* TiVCN [P4/mmm], (110) surface, 6.2 Å film: DFT-r2SCAN average nearest-neighbor distance ⟨d$_{NN}$⟩ 2.031 angstrom, separation of the film's two opposite outermost atomic planes 4.333 angstrom, shortest interatomic contact 1.934 angstrom
* orthorhombic BaZrTe$_{6}$ [Amm2, no. 38]: DFT (LDA) (remark: doubtful) density of states within about 0.2 eV of the Fermi energy 0.376 states/eV per atom
* trigonal ordered InSe$_{0.5}$S$_{0.5}$ [P$\bar{3}$m1, no. 164], free-standing 2D crystal, 1-layer-thick film: MACE-MPA-0+D3(BJ) (machine-learned potential) formation enthalpy -0.49 eV per atom
* CaBrCl [P2/m]: PET-OMat-S (machine-learned potential) formation enthalpy -2.38 eV per atom